crystal	system	theory	remark	peak absorption cross section at the oxygen K edge (1st peak out of 2) [Mb]	O K-edge XAS peak cross-section (peak 2 of 2) [Mb]
low-density amorphous InGaZnO<sub>4</sub> (4.75 g/cm³)	O atom (neighbours Zn at 1.90 Å (which has 3 O), Ga at 1.94 Å (4 O), Zn at 1.98 Å (4 O), In at 2.48 Å (6 O)), defect-free quenched configuration #2, spectral broadening 1 eV, measured ZnO peak used as the energy calibration standard	r²SCAN with a full core hole	not checked against measurements; a learned potential made the glass	1.01	1.16